Simulation summary

We ran scalar-relativistic CCSD(T) on a pair of neutral Zr and Lu atoms in vacuum (lowest potential curve found, separated-atom asymptote set to zero) (remark: not checked against measurements) and found that its interaction energy (0.35 Å apart) is 9585.8 eV, its interaction energy (1.2 Å apart) is 86.48 eV, its interaction energy (1.3 Å apart) is 55.73 eV, its interaction energy (1.4 Å apart) is 36.04 eV, its interaction energy (1.5 Å apart) is 23.01 eV and its interaction energy (1.6 Å apart) is 14.43 eV. When a pair of neutral N and Tc atoms in vacuum (lowest potential curve found, separated-atom asymptote set to zero) is calculated with scalar-relativistic CCSD(T) (remark: not checked against measurements), the interaction energy (1.3 Å apart) is -0.224 eV and the interaction energy (1.4 Å apart) is -3.042 eV. We ran scalar-relativistic LDA on a homonuclear pair of neutral chromium atoms in isolation (lowest potential curve found, separated-atom asymptote set to zero) (remark: not checked against measurements) and found that its interaction energy (1.8 Å apart) is -2.828 eV. We ran scalar-relativistic PBE0 on a pair of neutral Al and Ca atoms in vacuum (lowest potential curve found, separated-atom asymptote set to zero) (remark: not checked against measurements) and found that its interaction energy (0.45 Å apart) is 854.2 eV, its interaction energy (0.5 Å apart) is 631.4 eV, its interaction energy (0.6 Å apart) is 371.6 eV, its interaction energy (0.7 Å apart) is 238.7 eV, its interaction energy (0.8 Å apart) is 164.1 eV and its interaction energy (0.9 Å apart) is 115.3 eV. We ran scalar-relativistic PBE0 on a pair of neutral C and La atoms in vacuum (lowest potential curve found, separated-atom asymptote set to zero) (remark: not checked against measurements) and found that its interaction energy (0.45 Å apart) is 931.4 eV, its interaction energy (0.5 Å apart) is 687.5 eV, its interaction energy (0.6 Å apart) is 391.1 eV, its interaction energy (0.7 Å apart) is 236.1 eV, its interaction energy (0.8 Å apart) is 147.8 eV and its interaction energy (0.9 Å apart) is 92.17 eV. When a pair of neutral Ir and Tl atoms in vacuum (lowest potential curve found, separated-atom asymptote set to zero) is calculated with scalar-relativistic r2SCAN (remark: not checked against measurements; lacks spin-orbit coupling, which matters here), the interaction energy (2 Å apart) is 1.608 eV, the interaction energy (2.2 Å apart) is -1.272 eV and the interaction energy (2.4 Å apart) is -2.503 eV. We ran scalar-relativistic PBE0 on a pair of neutral S and Sb atoms in vacuum (lowest potential curve found, separated-atom asymptote set to zero) (remark: not checked against measurements) and found that its interaction energy (0.6 Å apart) is 885.7 eV, its interaction energy (0.7 Å apart) is 530.6 eV, its interaction energy (0.8 Å apart) is 322.9 eV, its interaction energy (0.9 Å apart) is 204.5 eV, its interaction energy (1 Å apart) is 134.3 eV and its interaction energy (1.1 Å apart) is 90.05 eV. We ran scalar-relativistic Hartree-Fock on a pair of neutral Na and Rb atoms in vacuum (lowest potential curve found, separated-atom asymptote set to zero) (remark: not checked against measurements) and found that its interaction energy (0.2 Å apart) is 7821.0 eV, its interaction energy (0.25 Å apart) is 4917.7 eV, its interaction energy (0.3 Å apart) is 3222.9 eV, its interaction energy (0.35 Å apart) is 2196.1 eV, its interaction energy (0.4 Å apart) is 1556.2 eV and its interaction energy (0.45 Å apart) is 1143.5 eV. We ran scalar-relativistic r2SCAN on a pair of neutral P and Mn atoms in vacuum (lowest potential curve found, separated-atom asymptote set to zero) (remark: not checked against measurements) and found that its interaction energy (0.5 Å apart) is 773.0 eV, its interaction energy (0.6 Å apart) is 452.1 eV, its interaction energy (0.7 Å apart) is 276.6 eV, its interaction energy (0.8 Å apart) is 165.5 eV, its interaction energy (0.9 Å apart) is 98.46 eV and its interaction energy (1 Å apart) is 60.02 eV. When a pair of neutral Ne and Cd atoms in vacuum (lowest potential curve found, separated-atom asymptote set to zero) is calculated with scalar-relativistic r2SCAN (remark: not checked against measurements), the interaction energy (1.1 Å apart) is 55.95 eV, the interaction energy (1.2 Å apart) is 35.74 eV, the interaction energy (1.3 Å apart) is 22.87 eV, the interaction energy (1.4 Å apart) is 14.75 eV, the interaction energy (1.5 Å apart) is 9.626 eV and the interaction energy (1.6 Å apart) is 6.373 eV. We ran scalar-relativistic PBE0 on a pair of neutral C and Ge atoms in vacuum (lowest potential curve found, separated-atom asymptote set to zero) (remark: not checked against measurements) and found that its interaction energy (0.4 Å apart) is 785.9 eV, its interaction energy (0.45 Å apart) is 555.6 eV, its interaction energy (0.5 Å apart) is 399.0 eV, its interaction energy (0.6 Å apart) is 217.5 eV, its interaction energy (0.7 Å apart) is 126.5 eV and its interaction energy (0.8 Å apart) is 76.72 eV. We ran scalar-relativistic Hartree-Fock on an isolated pair of neutral N and Ca atoms (lowest electronic state found, relative to the separate atoms) (remark: not checked against measurements) and found that its interaction energy (1.5 Å apart) is 4.642 eV, its interaction energy (1.6 Å apart) is 3.400 eV and its interaction energy (1.8 Å apart) is 1.062 eV. When a pair of neutral Cr and Tl atoms in vacuum (lowest potential curve found, separated-atom asymptote set to zero) is calculated with scalar-relativistic ωB97M-V (remark: not checked against measurements), the interaction energy (0.3 Å apart) is 10731.5 eV, the interaction energy (0.35 Å apart) is 7134.8 eV, the interaction energy (0.4 Å apart) is 4862.1 eV, the interaction energy (0.45 Å apart) is 3430.8 eV, the interaction energy (0.5 Å apart) is 2491.5 eV and the interaction energy (0.6 Å apart) is 1368.4 eV. When a pair of neutral Mg and Cu atoms in vacuum (lowest potential curve found, separated-atom asymptote set to zero) is calculated with scalar-relativistic CCSD(T) (remark: not checked against measurements), the interaction energy (0.15 Å apart) is 11622.5 eV, the interaction energy (0.2 Å apart) is 6661.9 eV, the interaction energy (0.25 Å apart) is 4255.8 eV, the interaction energy (0.3 Å apart) is 2784.9 eV, the interaction energy (0.35 Å apart) is 1876.4 eV and the interaction energy (0.4 Å apart) is 1308.6 eV. We ran scalar-relativistic ωB97M-V on a pair of neutral Ga and Br atoms in vacuum (lowest potential curve found, separated-atom asymptote set to zero) (remark: not checked against measurements) and found that its interaction energy (1.2 Å apart) is 47.53 eV, its interaction energy (1.3 Å apart) is 30.04 eV, its interaction energy (1.4 Å apart) is 18.32 eV, its interaction energy (1.5 Å apart) is 10.43 eV, its interaction energy (1.6 Å apart) is 5.127 eV and its interaction energy (1.8 Å apart) is -0.755 eV. When a homonuclear pair of neutral mercury atoms in isolation (lowest potential curve found, separated-atom asymptote set to zero) is calculated with scalar-relativistic PBE0 (remark: not checked against measurements), the interaction energy (0.45 Å apart) is 8303.7 eV, the interaction energy (0.5 Å apart) is 5780.1 eV, the interaction energy (0.6 Å apart) is 3044.1 eV, the interaction energy (0.7 Å apart) is 1724.4 eV, the interaction energy (0.8 Å apart) is 1019.7 eV and the interaction energy (0.9 Å apart) is 625.2 eV. We ran scalar-relativistic Hartree-Fock on a pair of neutral H and I atoms in vacuum (lowest potential curve found, separated-atom asymptote set to zero) (remark: not checked against measurements) and found that its interaction energy (0.6 Å apart) is 76.71 eV, its interaction energy (0.7 Å apart) is 47.11 eV, its interaction energy (0.8 Å apart) is 28.56 eV, its interaction energy (0.9 Å apart) is 16.61 eV, its interaction energy (1 Å apart) is 8.946 eV and its interaction energy (1.1 Å apart) is 4.088 eV. We ran scalar-relativistic r2SCAN on a pair of neutral Ga and As atoms in vacuum (lowest potential curve found, separated-atom asymptote set to zero) (remark: not checked against measurements) and found that its interaction energy (0.25 Å apart) is 10396.5 eV, its interaction energy (0.3 Å apart) is 6847.2 eV, its interaction energy (0.35 Å apart) is 4512.8 eV, its interaction energy (0.4 Å apart) is 3100.3 eV, its interaction energy (0.45 Å apart) is 2221.2 eV and its interaction energy (0.5 Å apart) is 1621.0 eV. We ran scalar-relativistic PBE0 on an isolated pair of neutral Ne and Mg atoms (lowest electronic state found, relative to the separate atoms) (remark: not checked against measurements) and found that its interaction energy (2.4 Å apart) is 0.309 eV, its interaction energy (2.6 Å apart) is 0.191 eV, its interaction energy (2.8 Å apart) is 0.113 eV, its interaction energy (3 Å apart) is 0.064 eV and its interaction energy (3.25 Å apart) is 0.027 eV. When a pair of neutral Ne and Br atoms in vacuum (lowest potential curve found, separated-atom asymptote set to zero) is calculated with scalar-relativistic MP2 (remark: not checked against measurements), the interaction energy (0.15 Å apart) is 11564.1 eV, the interaction energy (0.2 Å apart) is 6734.2 eV, the interaction energy (0.25 Å apart) is 4286.4 eV, the interaction energy (0.3 Å apart) is 2816.1 eV, the interaction energy (0.35 Å apart) is 1914.1 eV and the interaction energy (0.4 Å apart) is 1343.5 eV. When a pair of neutral N and Zr atoms in vacuum (lowest potential curve found, separated-atom asymptote set to zero) is calculated with scalar-relativistic MP2 (remark: not checked against measurements), the interaction energy (0.7 Å apart) is 201.6 eV, the interaction energy (0.9 Å apart) is 64.67 eV, the interaction energy (1 Å apart) is 34.50 eV, the interaction energy (1.1 Å apart) is 16.91 eV, the interaction energy (1.2 Å apart) is 6.507 eV and the interaction energy (1.3 Å apart) is 0.265 eV. When a pair of neutral Li and F atoms in vacuum (lowest potential curve found, separated-atom asymptote set to zero) is calculated with scalar-relativistic PBE0 (remark: not checked against measurements), the interaction energy (0.05 Å apart) is 5698.7 eV, the interaction energy (0.07 Å apart) is 3667.3 eV, the interaction energy (0.1 Å apart) is 2223.0 eV, the interaction energy (0.125 Å apart) is 1583.0 eV, the interaction energy (0.15 Å apart) is 1172.7 eV and the interaction energy (0.2 Å apart) is 690.7 eV. We ran scalar-relativistic ωB97M-V on a pair of neutral As and Ir atoms in vacuum (lowest potential curve found, separated-atom asymptote set to zero) (remark: not checked against measurements) and found that its interaction energy (0.8 Å apart) is 517.4 eV and its interaction energy (0.9 Å apart) is 317.0 eV. When a pair of neutral Al and Sc atoms in vacuum (lowest potential curve found, separated-atom asymptote set to zero) is calculated with scalar-relativistic ωB97M-V (remark: not checked against measurements), the interaction energy (0.45 Å apart) is 859.5 eV, the interaction energy (0.5 Å apart) is 634.4 eV, the interaction energy (0.6 Å apart) is 373.2 eV, the interaction energy (0.7 Å apart) is 240.2 eV, the interaction energy (0.8 Å apart) is 164.7 eV and the interaction energy (0.9 Å apart) is 113.4 eV.